Calculated properties

AlSbSi2As8Te6 (R3), (0001)-oriented surface / r2SCAN+rVV10 / γ_surf: 0.12 J m⁻²
Th2Ge2SiTe (Cmm2), (010)-oriented surface / r2SCAN (remark: on the second side of (010), next to Te and Th) / dissociative adsorption barrier of gas-phase H2 (r2SCAN): 1.98 eV / r2SCAN saddle-point energy for H2 dissociation: 1.98 eV
Ni3CoTe8 (Pmma), (011)-oriented surface / the study of adsorption in HSE06 (starting from r2SCAN's structures) / DFT-HSE06 adsorption energy of atomic oxygen: 1.69 eV
MgTe (Pnnm) / r2SCAN / crystallographic density Dx: 3.62 g/cm³ / cohesive energy: 3.02 eV atom⁻¹ [experimental value: MgTe (phase not stated): cohesive energy 571 kJ/mol (heats of formation); MgTe (wurtzite, P63mc): density 3.86 g/cm³ (calculated (X-ray) density)]
BeGa2GeAs4 (I-42m) / G0W0 with spin-orbit coupling / calculated band gap: 1.46 eV
Sr5V3O13 (P6_3/m) / r2SCANh / calculated band gap: 3.18 eV
monoclinic Li2ZrO3 / r2SCAN / formation enthalpy: -2.96 eV atom⁻¹ [experimental value: formation enthalpy -1757.3 kJ/mol (298 K)]
CaBe3O4 (P-62c), (10-10) surface / r2SCAN (remark: perhaps lowered by a distortion) / γ_surf: 1.13 J m⁻²
CsCu2TaS4 (Ama2) / r2SCAN+rVV10 / net spin moment: 0.00 μ_B/atom
PbSnS2 (Pm) / vdW-DF3-opt2 / interlayer sliding barrier: 4.25 meV/Å^2
IrCuGa2 (Fm-3m) / r2SCAN / crystallographic density Dx: 12.01 g/cm³ / signed distance to the hull of all other phases (positive above): 166 meV/atom / cohesive energy: 4.39 eV atom⁻¹ / DOS at EF: 0.37 per eV per atom
Ca2NiCuAs2 (P-6m2) / BEEF-vdW / net spin moment: 0.00 μ_B/atom
CaIr2Al2 (I4/mmm) / r2SCAN / mean atomic volume: 18.1 Å^3/atom
Ra2P2S6 (P-3m1) / r2SCAN+rVV10 / formation enthalpy: -1.35 eV atom⁻¹
NaAg3Ge2O6 (P1) / r2SCAN / mean atomic volume: 14.5 Å^3/atom
GaGe2Si15Te2 (Cmc2_1), (021)-oriented surface / r2SCAN+D4 (remark: may be polar) / γ_surf: 1.43 J m⁻²
Bi3TiF13 (Cmcm) / r2SCAN / calculated band gap: 4.22 eV
Cs6Tl2YTe4F23 (C2/m) / G0W0@r2SCAN / bandgap calculated with G0W0: 5.39 eV
Lu15In4HfN20H (R3m) / r2SCAN / crystallographic density Dx: 11.22 g/cm³ / cohesive energy: 5.92 eV atom⁻¹ / DOS at EF: 0.072 per eV per atom
Li3Bi3Te2O12 (Ia-3d) / r2SCAN / net spin moment: 0.00 μ_B/atom
TcZn3In8Sn4Sb16 (P-4m2) / r2SCAN+rVV10 / maximum atomic magnetic moment μ_max: 0.43 Bohr magnetons / magnetization: 0.01 T / Fermi-level spin polarization magnitude: 47 % / energy gain of the FM state over the most stable alternative spin configuration: 4 meV per magnetic atom
MnTa2F12 (R-3) / optB86b-vdW / calculated minimum vertical gap between the valence and conduction bands: 3.07 eV
Ca4In2Te5 (P-3m1) / r2SCAN / net spin moment: 0.00 μ_B/atom
AlSbO4 (Pnc2) / r2SCAN+rVV10 / crystallographic density Dx: 5.88 g/cm³ / cohesive energy: 5.34 eV atom⁻¹